DFT results

Calculations on In2Au2Fe (P-3m1) with DFT (LDA) yield a computed band gap of 0.00 eV.

With DFT-r2SCAN, we obtain for TaHfNb2C2N2 (C2/m) a computed band gap of 0.00 eV.

With DFT (LDA), we obtain for GaAgSe2O8 (C2/m) a computed band gap of 1.29 eV.

With rVV10, we obtain for C5H4N2Se2 (P21/m) (P = 0.5 GPa) a computed band gap of 0.00 eV.

With DFT-HSE06, we obtain for ScCsH2P2O8 (P21/c) (uniaxial [100] strain of +1.5%) a computed band gap of 7.09 eV.

Calculations on Al4Ga2P5As (P3m1) with DFT-HSE06 yield a computed band gap of 2.01 eV.

Calculations on CoHgCsH6 (P312) (P = 3 GPa) with DD-RSH-CAM yield a computed band gap of 3.91 eV.

With DFT-PBEsol, we obtain for Ni7PtCoFe3 (Pmmm) (under biaxial strain of +1% in the (001) plane, other dimensions fixed) a computed band gap of 0.00 eV.

Calculations on KHS (Pmm2) with HLE17 yield a computed band gap of 3.54 eV.

With r²SCAN+rVV10, we obtain for FeV11 (Immm) a computed band gap of 0.00 eV.

Calculations on Mg5Eu (P6/mmm) with HSE12s yield a computed band gap of 0.00 eV.

Calculations on Pt2ZrSe6 (C2/m) with GW (G0W0 from HSE06) yield a computed band gap of 1.33 eV.

With HSE12s, we obtain for MoPb3O6 (C2/m) (under biaxial strain of -3% in the (001) plane, other dimensions fixed) a computed band gap of 1.95 eV.

With HISS, we obtain for ZnBeSeTe (P2221) a computed band gap of 2.75 eV.

Calculations on cubic GeTe (Fm-3m) with DFT-HSE06 yield a computed band gap of 0.48 eV. As measured, GeTe (amorphous) has an optical gap of 0.7 eV (298 K, Tauc gap).

Calculations on Cd2Ag4SiGeSe4Te4 (C2) with M06-2X yield a computed band gap of 3.79 eV.

Calculations on Nb5Ta (P-62m) (on the lattice of Hf5Ta) with DFT-HSE06 yield a computed band gap of 0.00 eV.

Calculations on AlAgPdHf (P-42m) with DFT-r2SCAN yield a computed band gap of 0.00 eV.

Calculations on AlTlO2 (Ima2) (lattice fixed to that of TlGaO2) with WC yield a computed band gap of 2.63 eV.

With DFT-r2SCAN, we obtain for IrFe3 (P4/mmm) (+2.4% biaxial strain parallel to (001)) a computed band gap of 0.00 eV.

With DFT-HSE06, we obtain for Al3RhNi2 (P3m1) a computed band gap of 0.00 eV.

With DFT-HSE06, we obtain for Lu2Si2S7 (C2/m) a computed band gap of 2.56 eV.

Calculations on Ni2Pt2Fe3Mn3 (P4mm) (P = 3 GPa) with GAM yield a computed band gap of 0.00 eV.

Calculations on Ga7P2As3Sb2 (Cm) with DFT-HSE06 yield a computed band gap of 0.93 eV.